DFT results

- Cs<sub>2</sub>FBr (Fm-3m): DFT-r2SCAN (remark: doubtful) wavenumber of the lowest-lying optical phonon at the Brillouin zone centre (negative if imaginary) -44.98 1/cm
- FeZr<sub>2</sub>Hf (P4/mmm): PET-OMat-S (machine-learned potential) wavenumber of the lowest-lying optical phonon at the Brillouin zone centre (negative if imaginary) 91.97 1/cm
- GaInNAs (R3m): DFT-PBEsol wavenumber of the lowest-lying optical phonon at the Brillouin zone centre (negative if imaginary) 70.77 1/cm
- wurtzite CdTe (P63mc), +0.5% uniaxial strain along [1-100]: DFT-PBEsol wavenumber of the lowest-lying optical phonon at the Brillouin zone centre (negative if imaginary) 27.49 1/cm
- SnGe<sub>2</sub>C<sub>3</sub> (Imm2): PET-MAD-S 1.6 (machine-learned potential) wavenumber of the lowest-lying optical phonon at the Brillouin zone centre (negative if imaginary) 155.2 1/cm
- AuNiNdSi<sub>3</sub> (P-6m2): MACE-MPA-0 (machine-learned potential) wavenumber of the lowest-lying optical phonon at the Brillouin zone centre (negative if imaginary) -70.09 1/cm
- Ga4Te3S (P3m1), -3% biaxial strain in the (0001) plane, other dimensions held: PBE+D3(BJ) wavenumber of the lowest-lying optical phonon at the Brillouin zone centre (negative if imaginary) 21.95 1/cm
- Zr<sub>5</sub>SrBa<sub>4</sub>O<sub>15</sub> (Cmmm): rigid-ion Morse (force field) wavenumber of the lowest-lying optical phonon at the Brillouin zone centre (negative if imaginary) 67.14 1/cm
- Al<sub>2</sub>AsN (P4/mmm): PET-MAD-S 1.6 (machine-learned potential) wavenumber of the lowest-lying optical phonon at the Brillouin zone centre (negative if imaginary) -344.2 1/cm
- V<sub>2</sub>SiC (P4/mmm): DFT-PBE wavenumber of the lowest-lying optical phonon at the Brillouin zone centre (negative if imaginary) -110.4 1/cm
- WC-type MoC, [1-100], [11-20] shear strain component = +2.25%: DFT-r2SCAN wavenumber of the lowest-lying optical phonon at the Brillouin zone centre (negative if imaginary) 509.2 1/cm
- Cr<sub>4</sub>AlCuS<sub>8</sub> (F-43m), -0.75% (001) biaxial strain: CHGNet 0.3.0 (machine-learned potential) wavenumber of the lowest-lying optical phonon at the Brillouin zone centre (negative if imaginary) 88.17 1/cm
- rock-salt ZrN (Fm-3m), uniaxial strain ∥ [001]: +2.25%: PET-OMAD-S (machine-learned potential) wavenumber of the lowest-lying optical phonon at the Brillouin zone centre (negative if imaginary) 441.1 1/cm
- Pt<sub>6</sub>Mo<sub>2</sub>W (C2/m): PET-OMat-S (machine-learned potential) wavenumber of the lowest-lying optical phonon at the Brillouin zone centre (negative if imaginary) 72.24 1/cm
- TiPbSr<sub>2</sub>O<sub>6</sub> (P4mm): SevenNet-0 (machine-learned potential) (remark: doubtful: it relaxed to a cell whose proportions differ from the given one's by over 8%) wavenumber of the lowest-lying optical phonon at the Brillouin zone centre (negative if imaginary) 51.28 1/cm
- wurtzite CdSe (P63mc): DFT-PBE wavenumber of the lowest-lying optical phonon at the Brillouin zone centre (negative if imaginary) 34.53 1/cm
- ZnMgSSe (P3m1), +1% (0001) biaxial strain: DFT-PBE wavenumber of the lowest-lying optical phonon at the Brillouin zone centre (negative if imaginary) 59.22 1/cm, relative permittivity ε<sub>r</sub> (electronic contribution, averaged over directions) 5.370
- half-Heusler MgCuBi (F-43m): DFT-PBE (remark: doubtful) wavenumber of the lowest-lying optical phonon at the Brillouin zone centre (negative if imaginary) 134.4 1/cm
- AlMnBi<sub>2</sub>O<sub>6</sub> (P4/mmm): PET-OMat-S (machine-learned potential) wavenumber of the lowest-lying optical phonon at the Brillouin zone centre (negative if imaginary) -185.1 1/cm
- NiCoGeSi (Pm): PET-OMat-S (machine-learned potential) wavenumber of the lowest-lying optical phonon at the Brillouin zone centre (negative if imaginary) 120.5 1/cm
- Cd3ZnS4 (P-43m), -0.5% biaxial strain in the (001) plane: PET-OMat-S (machine-learned potential) wavenumber of the lowest-lying optical phonon at the Brillouin zone centre (negative if imaginary) 55.77 1/cm
- NiPtRb<sub>4</sub>H<sub>4</sub> (P4/mmm): MACE-MPA-0 (machine-learned potential) wavenumber of the lowest-lying optical phonon at the Brillouin zone centre (negative if imaginary) 25.97 1/cm
- natrite (Na<sub>2</sub>CO<sub>3</sub>), +1% (010) biaxial strain: DFT-PBE wavenumber of the lowest-lying optical phonon at the Brillouin zone centre (negative if imaginary) -87.25 1/cm, relative permittivity ε<sub>r</sub> (electronic contribution, averaged over directions) 2.314, directionally averaged long-wavelength refractive index 1.521 [experimental value: unstrained Na2CO3 (C2/m): refractive index = 1.53]
- Cd2SeTe (P3m1), -1.5% biaxial strain in the (0001) plane: DFT-PBEsol wavenumber of the lowest-lying optical phonon at the Brillouin zone centre (negative if imaginary) 27.90 1/cm